SevenNet-0 (machine-learned potential) predicts that Sr2PbTiO6 (space group I4/m) has an energy relative to the P4mm structure of -6.25 meV/atom.